Computed values

We ran r2SCAN on InP3O9 [Cc] and found that its largest coupling of a longitudinal thickness vibration is 2.7 %, its largest longitudinal piezoelectric strain coefficient is 5.3 pC/N, its largest longitudinal piezoelectric stress coefficient is 0.29 C/m², its largest transverse coefficient e31,f of a clamped film is 0.28 C/m², its largest longitudinal piezoelectric voltage coefficient is 108.9 mV m/N and its largest harvesting figure e31,f²/ε is 1.5 GPa.

When Li₂Cr(CO₃)(PO₄) [P2₁] is calculated with r²SCAN+U, with HSE06's ε∞, the largest coupling of a longitudinal thickness vibration is 0.1 %, the largest longitudinal piezoelectric voltage coefficient is 38.1 mV m/N, the largest harvesting figure e31,f²/ε is 0.8 GPa and the largest coupling of a shear thickness vibration is 1.0 %.

When CsCr(SO4)2 [C2/m] is calculated with a symmetry test for piezoelectricity, the largest coupling of a longitudinal thickness vibration is 0.0 %, the largest longitudinal piezoelectric strain coefficient is 0.0 pC/N, the size of the longitudinal piezoelectric coefficient d along c is 0.0 pC/N, the largest longitudinal piezoelectric stress coefficient is 0.00 C/m², the largest transverse coefficient e31,f of a clamped film is 0.00 C/m² and the largest longitudinal piezoelectric voltage coefficient is 0.0 mV m/N.

When Y₃GaO₆ [Cmc2₁] is calculated with r²SCAN+rVV10, the largest coupling of a longitudinal thickness vibration is 0.3 %, the largest longitudinal piezoelectric strain coefficient is 2.36 pC/N, the largest longitudinal piezoelectric stress coefficient is 0.28 C/m², the largest transverse coefficient e31,f of a clamped film is 0.37 C/m², the largest longitudinal piezoelectric voltage coefficient is 20.0 mV m/N and the largest harvesting figure e31,f²/ε is 1.2 GPa.

We ran r2SCAN on La4Ga6O15 [Ima2] and found that its largest coupling of a longitudinal thickness vibration is 1.3 %, its largest longitudinal piezoelectric strain coefficient is 10.2 pC/N, its largest longitudinal piezoelectric stress coefficient is 0.70 C/m², its largest transverse coefficient e31,f of a clamped film is 1.28 C/m², its largest longitudinal piezoelectric voltage coefficient is 51.0 mV m/N and its largest harvesting figure e31,f²/ε is 7.9 GPa.

When Y₃SbO₇ [Cmcm] is calculated with a symmetry test for piezoelectricity, the largest coupling of a longitudinal thickness vibration is 0.0 %, the largest longitudinal piezoelectric strain coefficient is 0.0 pC/N, the size of the longitudinal piezoelectric coefficient d along c is 0.0 pC/N, the largest longitudinal piezoelectric stress coefficient is 0.00 C/m², the largest transverse coefficient e31,f of a clamped film is 0.00 C/m² and the largest longitudinal piezoelectric voltage coefficient is 0.0 mV m/N.

We ran a symmetry test for piezoelectricity on K₂MnBr₅ [Cmcm] and found that its largest coupling of a longitudinal thickness vibration is 0.0 %, its largest longitudinal piezoelectric strain coefficient is 0.0 pC/N, its size of the longitudinal piezoelectric coefficient d along c is 0.0 pC/N, its largest longitudinal piezoelectric stress coefficient is 0.00 C/m², its largest transverse coefficient e31,f of a clamped film is 0.00 C/m² and its largest longitudinal piezoelectric voltage coefficient is 0.0 mV m/N.

When Ba₉Ca₃La₄Fe₈O₃₀ [P1] is calculated with r²SCAN+U, with HSE06's ε∞, the largest coupling of a longitudinal thickness vibration is 0.5 %, the largest longitudinal piezoelectric voltage coefficient is 16.2 mV m/N, the largest harvesting figure e31,f²/ε is 1.2 GPa and the largest coupling of a shear thickness vibration is 1.0 %.

We ran r²SCAN+rVV10 on Mg₃Hg₂Se₅ [I4̄m2] and found that its largest coupling of a longitudinal thickness vibration is 1.5 %, its largest longitudinal piezoelectric strain coefficient is 8.0 pC/N, its largest longitudinal piezoelectric stress coefficient is 0.36 C/m², its largest transverse coefficient e31,f of a clamped film is 0.34 C/m², its largest longitudinal piezoelectric voltage coefficient is 75.4 mV m/N and its largest harvesting figure e31,f²/ε is 1.1 GPa.

When Cu2SiTe3 [Cc] is calculated with r²SCAN+rVV10, the largest coupling of a longitudinal thickness vibration is 0.3 %, the largest longitudinal piezoelectric strain coefficient is 2.92 pC/N, the largest longitudinal piezoelectric stress coefficient is 0.24 C/m², the largest transverse coefficient e31,f of a clamped film is 0.14 C/m², the largest longitudinal piezoelectric voltage coefficient is 18.3 mV m/N and the largest harvesting figure e31,f²/ε is 0.1 GPa.

We ran r²SCAN+rVV10 on Ca3Ga4O9 [Cmm2] and found that its largest coupling of a longitudinal thickness vibration is 0.6 %, its largest longitudinal piezoelectric strain coefficient is 2.89 pC/N, its largest longitudinal piezoelectric stress coefficient is 0.28 C/m², its largest transverse coefficient e31,f of a clamped film is 0.36 C/m², its largest longitudinal piezoelectric voltage coefficient is 32.9 mV m/N and its largest harvesting figure e31,f²/ε is 1.5 GPa.

When Cd₃Se₂S [Cc] is calculated with r2SCAN, the largest coupling of a longitudinal thickness vibration is 0.8 %, the largest longitudinal piezoelectric strain coefficient is 5.2 pC/N, the largest longitudinal piezoelectric stress coefficient is 0.24 C/m², the largest transverse coefficient e31,f of a clamped film is 0.23 C/m², the largest longitudinal piezoelectric voltage coefficient is 58.7 mV m/N and the largest harvesting figure e31,f²/ε is 0.6 GPa.

We ran r2SCAN on Mg2Zn3SeS4 [I-4m2] and found that its largest coupling of a longitudinal thickness vibration is 0.8 %, its largest longitudinal piezoelectric strain coefficient is 3.5 pC/N, its largest longitudinal piezoelectric stress coefficient is 0.25 C/m², its largest transverse coefficient e31,f of a clamped film is 0.26 C/m², its largest longitudinal piezoelectric voltage coefficient is 49.9 mV m/N and its largest harvesting figure e31,f²/ε is 1.0 GPa.

When Ni₂Co(PO₄)₂ [P2₁/c] is calculated with a symmetry test for piezoelectricity, the largest coupling of a longitudinal thickness vibration is 0.0 %, the largest longitudinal piezoelectric strain coefficient is 0.0 pC/N, the size of the longitudinal piezoelectric coefficient d along c is 0.0 pC/N, the largest longitudinal piezoelectric stress coefficient is 0.00 C/m², the largest transverse coefficient e31,f of a clamped film is 0.00 C/m² and the largest longitudinal piezoelectric voltage coefficient is 0.0 mV m/N.

We ran r²SCAN, with HSE06's ε∞ on BaCrF5 [P212121] and found that its largest coupling of a longitudinal thickness vibration is 0.1 %, its largest longitudinal piezoelectric voltage coefficient is 16.6 mV m/N, its largest harvesting figure e31,f²/ε is 0.1 GPa and its largest coupling of a shear thickness vibration is 0.4 %.

When Al5Sb3Te3 [Pmm2] is calculated with r2SCAN, the largest coupling of a longitudinal thickness vibration is 0.3 %, the largest longitudinal piezoelectric strain coefficient is 2.1 pC/N, the largest longitudinal piezoelectric stress coefficient is 0.15 C/m², the largest transverse coefficient e31,f of a clamped film is 0.09 C/m², the largest longitudinal piezoelectric voltage coefficient is 22.2 mV m/N and the largest harvesting figure e31,f²/ε is 0.1 GPa.

We ran r²SCAN+U, with HSE06's ε∞ on LaBi₄Fe₅O₁₅ [P1] and found that its largest coupling of a longitudinal thickness vibration is 26.7 %, its largest longitudinal piezoelectric voltage coefficient is 77.5 mV m/N, its largest harvesting figure e31,f²/ε is 24.5 GPa and its largest coupling of a shear thickness vibration is 35.8 %.

When In3AlN4 [Cm] is calculated with r2SCAN, the largest coupling of a longitudinal thickness vibration is 3.5 %, the largest longitudinal piezoelectric strain coefficient is 6.0 pC/N, the largest longitudinal piezoelectric stress coefficient is 1.05 C/m², the largest transverse coefficient e31,f of a clamped film is 0.93 C/m², the largest longitudinal piezoelectric voltage coefficient is 50.8 mV m/N and the largest harvesting figure e31,f²/ε is 7.7 GPa.

We ran r²SCAN+rVV10 on NaLi₂ErI₆ [C2] and found that its largest coupling of a longitudinal thickness vibration is 0.2 %, its largest longitudinal piezoelectric strain coefficient is 3.3 pC/N, its largest longitudinal piezoelectric stress coefficient is 0.06 C/m², its largest transverse coefficient e31,f of a clamped film is 0.07 C/m², its largest longitudinal piezoelectric voltage coefficient is 46.9 mV m/N and its largest harvesting figure e31,f²/ε is 0.1 GPa.

When SrBiMnFeO₆ [R3] is calculated with r²SCAN+U, with PBEsol+U's ε∞, the largest coupling of a longitudinal thickness vibration is 7.4 %, the largest longitudinal piezoelectric voltage coefficient is 30.1 mV m/N, the largest harvesting figure e31,f²/ε is 7.9 GPa and the largest coupling of a shear thickness vibration is 7.1 %.

We ran r²SCAN+rVV10, with HSE06's ε∞ on Mg4MnSe5 [I-4] and found that its largest coupling of a longitudinal thickness vibration is 1.3 %, its largest longitudinal piezoelectric voltage coefficient is 84.8 mV m/N, its largest harvesting figure e31,f²/ε is 0.9 GPa and its largest coupling of a shear thickness vibration is 3.3 %.

We ran r2SCAN on Ba2In2O5 [Ima2] and found that its largest coupling of a longitudinal thickness vibration is 0.8 %, its largest longitudinal piezoelectric strain coefficient is 5.1 pC/N, its largest longitudinal piezoelectric stress coefficient is 0.41 C/m², its largest transverse coefficient e31,f of a clamped film is 0.73 C/m², its largest longitudinal piezoelectric voltage coefficient is 37.5 mV m/N and its largest harvesting figure e31,f²/ε is 3.5 GPa.

We ran r2SCAN on Cu₂CdSiSe₂S₂ [C2] and found that its largest coupling of a longitudinal thickness vibration is 0.5 %, its largest longitudinal piezoelectric strain coefficient is 3.1 pC/N, its largest longitudinal piezoelectric stress coefficient is 0.25 C/m², its largest transverse coefficient e31,f of a clamped film is 0.27 C/m², its largest longitudinal piezoelectric voltage coefficient is 33.7 mV m/N and its largest harvesting figure e31,f²/ε is 0.8 GPa.

We ran r²SCAN+rVV10 on Na₃ErI₆ [C2] and found that its largest coupling of a longitudinal thickness vibration is 0.2 %, its largest longitudinal piezoelectric strain coefficient is 2.6 pC/N, its largest longitudinal piezoelectric stress coefficient is 0.05 C/m², its largest transverse coefficient e31,f of a clamped film is 0.07 C/m², its largest longitudinal piezoelectric voltage coefficient is 47.8 mV m/N and its largest harvesting figure e31,f²/ε is 0.1 GPa.